First-principles data

tetragonal Ti-Pt compound TiPt$_8$ (I4/mmm), interstitial boron atom by r2SCAN meta-GGA => binding energy of one added B atom 0.05 eV, volume that one added B atom takes up 10.0 Å³, change of the cell's net moment with one B atom added 0.00 μB
Sc8C4N (R-3m), interstitial B by r2SCAN meta-GGA => binding energy of one added B atom 0.23 eV, volume that one added B atom takes up 6.1 Å³, change of the cell's net moment with one B atom added -3.21 μB
monoclinic Cd$_2$SeTe$_3$Zn$_2$ (C2), interstitial boron atom by r2SCAN+rVV10 => binding energy of one added B atom -3.75 eV, volume that one added B atom takes up 19.7 Å³, change of the cell's net moment with one B atom added 1 μB
La15Ni8O32 (Cm), interstitial B by r2SCAN+U => binding energy of one added B atom 4.80 eV, volume that one added B atom takes up 24.5 Å³, change of the cell's net moment with one B atom added 3 μB
monoclinic tridymite (O$_2$Si) (Cc), interstitial boron atom by r2SCAN meta-GGA (remark: with the framework broken) => binding energy of one added B atom -3.69 eV
monoclinic C$_3$N$_2$Ti$_8$ (C2/m), interstitial boron atom by r2SCAN meta-GGA => binding energy of one added B atom 0.82 eV, volume that one added B atom takes up 4.5 Å³, change of the cell's net moment with one B atom added 0.00 μB
monoclinic NiPdSi$_2$ (nickel palladium silicide) (P2$_1$/m), interstitial boron atom by DFT (PBEsol) => binding energy of one added B atom -1.40 eV, volume that one added B atom takes up 7.3 Å³, change of the cell's net moment with one B atom added 0.00 μB
beta-CdP$_2$, interstitial boron atom by r2SCAN meta-GGA (remark: with the framework broken) => binding energy of one added B atom -2.12 eV
orthorhombic Ba$_2$CoCu$_2$HoO$_7$ (Pmmm), interstitial boron atom by r2SCAN+U (remark: 4f moments left out) => binding energy of one added B atom 3.97 eV, volume that one added B atom takes up 37.1 Å³, change of the cell's net moment with one B atom added 1 μB
orthorhombic Sc$_4$ZrN$_5$ (scandium zirconium nitride) (Immm), interstitial boron atom by r2SCAN meta-GGA => binding energy of one added B atom -4.48 eV, volume that one added B atom takes up 8.1 Å³, change of the cell's net moment with one B atom added 0.00 μB
hexagonal Si$_3$Ti$_5$, interstitial boron atom by r2SCAN meta-GGA => binding energy of one added B atom 1.07 eV, volume that one added B atom takes up 3.4 Å³, change of the cell's net moment with one B atom added 0.05 μB
tetragonal Mn-Ni-Zn compound MnNi$_{15}$Zn$_4$ (P4/mmm), interstitial boron atom by r2SCAN meta-GGA => binding energy of one added B atom 0.74 eV, volume that one added B atom takes up 7.7 Å³, change of the cell's net moment with one B atom added -1.96 μB
CaNiVO(PO4)2 (Pnma), interstitial B by r2SCAN+U (remark: with the framework broken) => binding energy of one added B atom 0.23 eV
orthorhombic W-Rh compound WRh$_5$ (Cmmm), interstitial boron atom by r2SCAN meta-GGA => binding energy of one added B atom 0.31 eV, volume that one added B atom takes up 8.7 Å³, change of the cell's net moment with one B atom added 0.00 μB
monoclinic HgCd$_5$O$_6$ (mercury cadmium oxide) (C2/m), interstitial boron atom by r2SCAN meta-GGA => binding energy of one added B atom 1.46 eV, volume that one added B atom takes up 28.9 Å³, change of the cell's net moment with one B atom added 0.00 μB
Fe4Pt (I4/m), interstitial B by r2SCAN meta-GGA => binding energy of one added B atom -1.36 eV, volume that one added B atom takes up 8.6 Å³, change of the cell's net moment with one B atom added -1.52 μB